Computed values

## gas-phase DEA channel Ge(OH)4 + e⁻ → Ge(OH)3⁻ + OH
r2SCAN-D4//ωB97X-D3(BJ) results
remark: not checked against measurements
thermochemical reaction threshold ΔE(0 K): 1.90 eV

## RhCl* + H* → Rh* + HCl* on RhAl(110) (mixed Al/Rh termination)
rev-vdW-DF2 results
rhodium-chlorine distance in the activated complex (bond being broken): 4.31 Å
length of the forming Cl-H bond in the transition state: 1.31 Å
magnitude of the TS imaginary frequency with the slab atoms held fixed: 32 cm⁻¹
net Bader charge of the adsorbate at the transition state: -1.04 e
change in forward activation energy on including zero-point energy: 0.02 eV

## single Bi atom on freestanding 1T-HfSe2 monolayer with one Se vacancy in the top Se layer, at the transition state for passing through
r2SCAN+rVV10 results
remark: the spin state depends on the k-mesh
Hirshfeld atomic spin moment, Bi: 0.00 Bohr magnetons
N↑ − N↓: 1 Bohr magnetons

## interstitial H in amorphous In-Ga-Zn-O with an In:Ga:Zn atomic ratio of 2:1:2, 161-atom sample no. 3, Fermi level at the conduction band minimum, against ½H2
HISS results
remark: a learned potential made the glass; the activation energy is too high, to judge by measurements
sum of the lowest formation energy and the long-range migration barrier, charge +1: 0.30 eV

## amorphous Si3N4 with 4.3 NH2 and 4.3 NH per nm², etch step (*N)3SiF + HF(g) → (*N)2SiF2 + *NH (HF breaking the Si-N back bond), at the Si that starts bonded to F at 1.60, N at 1.73, N at 1.76 and N at 1.78 Å, whose 1.78 Å bond breaks, 1.16 nm² cell
RPBE//r2SCAN+rVV10 results
remark: not checked against measurements; its edge-sharing tetrahedra may be unusually reactive; one patch of a glass that a learned potential made; one site of one small amorphous model; the surface is metastable, as it has a lower form
reaction energy from separated reactants to product: -1.57 eV

## ionizing collision of an electron with a free MoCl5(SH) molecule producing MoCl4(SH) + Cl⁺ + 2e
r2SCAN-D4//ωB97X-D3(BJ) results
remark: not checked against measurements
thermochemical reaction threshold ΔE(0 K): 14.37 eV

## thermal atomic layer deposition of NiSi2 from sequential pulses of allyl(cyclopentadienyl)nickel(II) and Si2H6 on the Si-terminated NiSi2(111) surface, doses: 10 Pa for 2 s then 100 Pa for 10 s, with 5 s purges
a mean-field microkinetic model on rev-vdW-DF2 (worse than guessing on published processes) results
remark: this model missed its lab check; growth from the precursor alone may be false; the model has no sink for the precursor's carbon, so any that stays limits growth; the precursor may go on decomposing, so the real window may end far lower; the film may be impure
lowest deposition temperature within the ALD window, scanned from 50 to 400 °C: 150 °C

## SiHCl2 on Si-terminated CoSi2(111) with a preadsorbed SiCl density of 5.4 × 10¹⁴ cm⁻², 1.12 nm² cell
rev-vdW-DF2 results
Bader charge on the adsorbate (net): -0.18 e
adsorption-induced work function change: 0.23 eV
highest adsorbate normal-mode frequency (harmonic approximation): 2109 cm⁻¹